First-principles data

crystal & space group & system & functional & remark & result \\
\hline
hexagonal Mn$_{3}$N & #182 & - & PBEsol & - & density of states within about 0.2 eV of the Fermi level 1.259 states/eV per atom; spin polarisation near the Fermi level 18.62 %; largest spin moment on one atom 0.862 μB \\
Bi5As4Te & Immm & - & SCAN & - & density of states within about 0.2 eV of the Fermi level 0.356 states/eV per atom \\
rhombohedral Sn$_{2}$Se$_{3}$ & #166 & same cell size and shape as Sn$_{2}$Te$_{3}$ & HSE06 & doubtful & density of states within about 0.2 eV of the Fermi level 0.102 states/eV per atom \\
trigonal In$_{3}$AlN$_{3}$As & #156 & same cell size and shape as In$_{3}$AlN$_{3}$P & PBEsol & - & density of states within about 0.2 eV of the Fermi level 0.159 states/eV per atom \\
orthorhombic TiCu$_{2}$ & #63 & - & r²SCAN & - & density of states within about 0.2 eV of the Fermi level 0.570 states/eV per atom; spin polarisation near the Fermi level 4.17 %; largest spin moment on one atom 0.728 μB \\
tetragonal PbCdTe$_{2}$ & #123 & - & r²SCAN & - & density of states within about 0.2 eV of the Fermi level 0.342 states/eV per atom \\
YSc4Ni5 & P4/mmm & on the lattice of YSc4Ir5 & PBEsol & doubtful & density of states within about 0.2 eV of the Fermi level 0.741 states/eV per atom \\
orthorhombic Nb$_{3}$BC$_{3}$ & #44 & - & HSE06 & - & density of states within about 0.2 eV of the Fermi level 0.291 states/eV per atom \\
cubic ZrTiIr$_{6}$ & #225 & uniaxial strain ε = -1.6% along [001] & PBEsol & - & density of states within about 0.2 eV of the Fermi level 0.712 states/eV per atom; energy relative to the unstrained cell 3.327 meV/atom; uniaxial stress, positive in tension -4.709 GPa \\
Fe4Co4PtNi & Amm2 & at 10 GPa & LDA & - & density of states within about 0.2 eV of the Fermi level 1.460 states/eV per atom; spin polarisation near the Fermi level 9.75 %; largest spin moment on one atom 2.422 μB \\
cubic PdAu & #221 & - & r²SCAN & - & density of states within about 0.2 eV of the Fermi level 0.713 states/eV per atom; mean Fermi velocity 4.605 10⁵ m/s \\
Sc4SnSiS2 & I-4m2 & - & PBEsol & - & density of states within about 0.2 eV of the Fermi level 0.257 states/eV per atom \\
rhombohedral Hf$_{3}$Ru$_{4}$Zn & #166 & +3% (0001) biaxial strain, out-of-plane dimension fixed & HSE06 & - & density of states within about 0.2 eV of the Fermi level 0.371 states/eV per atom; energy relative to the unstrained cell 39.30 meV/atom; mean in-plane stress, positive in tension 12.32 GPa \\
trigonal PtCu$_{3}$Al$_{6}$ & #156 & +1.2% (0001) biaxial strain & AM05 & - & density of states within about 0.2 eV of the Fermi level 0.287 states/eV per atom \\
Zr3NbTi2Ge4 & Amm2 & -0.8% biaxial strain in the (100) plane & PBEsol+SOC & - & density of states within about 0.2 eV of the Fermi level 0.864 states/eV per atom \\
Sr4AuIn3 & Pmm2 & - & HSE06 & - & density of states within about 0.2 eV of the Fermi level 0.596 states/eV per atom \\